Calculated properties

HfZr3N4 in Pm-3m, spin-orbit: if heavy / Ziman's formula (on r2SCAN's electron-phonon coupling, with PBEsol's spin-orbit correction) / temperature coefficient of the phonon-limited resistivity at room temperature (r2SCAN, with any spin-orbit correction) 0.417 % per K